[r²SCAN] amorphous In-Ga-Zn oxide (In:Ga:Zn = 3:1:2), O atom (bonded to 1 In and 2 Zn; 3.13 Å from the defect) at interstitial H (charge +1; as a hydroxyl; nearest metals Ga at 2.7 Å, In at 2.8 Å, In at 2.8 Å, In at 2.8 Å and Zn at 2.9 Å) (remark: not checked against measurements; a learned potential made the glass; includes a lasting rearrangement of the glass; without the cell's charged background, about 0.2 eV higher per unit of positive charge; with the core hole its sign may differ): initial-state O 1s binding energy relative to the average for oxygen in the defect-free film = 0.06 eV, change in the atom's initial-state O 1s binding energy on introducing the defect = 0.02 eV
[r²SCAN] amorphous phase of InGaZnO4 (3 K/ps quench), O atom (bonded to 3 In and 1 Ga; 3.52 Å from the defect) at interstitial H (charge -1; as a hydroxyl; nearest metals Zn at 2.4 Å, Ga at 2.5 Å, In at 2.6 Å, In at 2.7 Å and Zn at 3.0 Å) (remark: not checked against measurements; a learned potential made the glass; it may ionize in a larger cell; metals trap two of the electrons, and in HSE06 such forms are almost never as stable as charge +1; includes a lasting rearrangement of the glass; without the cell's charged background, about 0.2 eV higher per unit of positive charge; with the core hole its sign may differ): initial-state O 1s binding energy relative to the average for oxygen in the defect-free film = 0.81 eV, change in the atom's initial-state O 1s binding energy on introducing the defect = 0.38 eV
[r²SCAN] amorphous multicomponent oxide with In, Ga and Zn cations in a mole ratio of 4:2:3, O atom (bonded to 1 Ga and 2 Zn; 2.81 Å from the defect) at interstitial H (charge -1; as a hydroxyl; nearest metals Zn at 2.4 Å, Ga at 2.5 Å, Zn at 3.0 Å, In at 3.2 Å and Ga at 3.3 Å) (remark: not checked against measurements; a learned potential made the glass; it may ionize in a larger cell; metals trap two of the electrons, and in HSE06 such forms are almost never as stable as charge +1; includes a lasting rearrangement of the glass; without the cell's charged background, about 0.2 eV higher per unit of positive charge; with the core hole its sign may differ): initial-state O 1s binding energy relative to the average for oxygen in the defect-free film = -0.05 eV, change in the atom's initial-state O 1s binding energy on introducing the defect = -0.09 eV
[r²SCAN] amorphous multicomponent oxide with In, Ga and Zn cations in a mole ratio of 1:3:2, O atom (bonded to 2 Ga and 1 Zn; 2.93 Å from the defect) at interstitial H (charge -1; as H on metal; nearest metals Ga at 1.5 Å, Zn at 2.6 Å, Ga at 3.0 Å, Ga at 3.0 Å and Ga at 3.1 Å) (remark: not checked against measurements; a learned potential made the glass; usually not the lowest form at this charge; without the cell's charged background, about 0.2 eV higher per unit of positive charge; with the core hole its sign may differ): initial-state O 1s binding energy relative to the average for oxygen in the defect-free film = 0.07 eV, change in the atom's initial-state O 1s binding energy on introducing the defect = -0.01 eV
[r²SCAN] a-Ga-Zn-O (cation ratio Ga:Zn = 1:2), O atom (bonded to 1 Ga and 3 Zn; 2.58 Å from the defect) at an O vacancy holding two H (charge 0; as two H on metals; the missing O was bonded to 1 Ga and 3 Zn; nearest metals Zn at 1.6 Å, Ga at 1.9 Å, Zn at 1.9 Å, Zn at 3.0 Å and Zn at 3.2 Å) (remark: not checked against measurements; a learned potential made the glass; with the core hole its sign may differ): initial-state O 1s binding energy relative to the average for oxygen in the defect-free film = 0.39 eV, change in the atom's initial-state O 1s binding energy on introducing the defect = 0.21 eV
[r²SCAN] amorphous In-Ga-Zn oxide (In:Ga:Zn = 1:1:2), O atom (bonded to 1 Ga and 3 Zn; 2.73 Å from the defect) at interstitial H (charge -1; as H on metal; nearest metals Zn at 1.5 Å, In at 2.0 Å, In at 3.3 Å, Zn at 3.6 Å and In at 3.7 Å) (remark: not checked against measurements; a learned potential made the glass; usually not the lowest form at this charge; includes a lasting rearrangement of the glass; without the cell's charged background, about 0.2 eV higher per unit of positive charge; with the core hole its sign may differ): initial-state O 1s binding energy relative to the average for oxygen in the defect-free film = 0.31 eV, change in the atom's initial-state O 1s binding energy on introducing the defect = -0.13 eV
[r²SCAN] amorphous In-Ga-Zn oxide (In:Ga:Zn = 3:1:1), O atom (bonded to 1 In and 2 Zn; to 1 In and 3 Zn without the defect; 1.68 Å from the defect) at an O vacancy holding two H (charge +2; as one H on metal and a hydroxyl; the missing O was bonded to 3 In; nearest metals In at 1.8 Å, In at 2.5 Å, In at 2.7 Å, Zn at 3.3 Å and In at 3.5 Å) (remark: not checked against measurements; a learned potential made the glass; without the cell's charged background, about 0.2 eV higher per unit of positive charge; with the core hole its sign may differ): initial-state O 1s binding energy relative to the average for oxygen in the defect-free film = -0.13 eV, change in the atom's initial-state O 1s binding energy on introducing the defect = -0.07 eV
[r²SCAN] amorphous multicomponent oxide with In, Ga and Zn cations in a mole ratio of 2:1:1, O atom (bonded to 1 In, 1 Ga and 1 Zn; 2.46 Å from the defect) at an O vacancy holding two H (charge +2; as one H on metal and a hydroxyl; the missing O was bonded to 3 In and 1 Zn; nearest metals Zn at 1.8 Å, In at 2.1 Å, In at 2.4 Å, In at 2.4 Å and Ga at 3.8 Å) (remark: not checked against measurements; a learned potential made the glass; without the cell's charged background, about 0.2 eV higher per unit of positive charge; with the core hole its sign may differ): initial-state O 1s binding energy relative to the average for oxygen in the defect-free film = -0.02 eV, change in the atom's initial-state O 1s binding energy on introducing the defect = 0.20 eV